Calculated properties

compound & symmetry & method & hydrostatic bulk modulus [GPa] \\
\hline
Ba11Ta6S26 & P1 & r2SCAN+rVV10 & 40.2 \\
NbNiB3 & Cmcm & DFT (r2SCAN) & 280 \\
La5Pt2Si2 & Cmce & DFT (r2SCAN) & 65.6 \\
CaSc4In5 & P4/mmm & DFT (r2SCAN) & 61.1 \\
LaScZn2 & P4/mmm & DFT (r2SCAN) & 61.3 \\
Sc12Ni6Ge & Im-3 & DFT (r2SCAN) & 82.4 \\
Pd8Se & P-62m & DFT (r2SCAN) & 161 \\
Ti4Cu3Ga & R-3m & DFT (r2SCAN) & 130 \\
Y3CoAl3Sn2 & P-62m & DFT (r2SCAN) & 78.5 \\
Ba3SrCa12 & P4/mmm & DFT (r2SCAN) & 13.6 \\
CuBS2 & P21 & DFT (r2SCAN) & 61.7 \\
Zr4CuAl & P4/mcc & DFT (r2SCAN) & 99.8 \\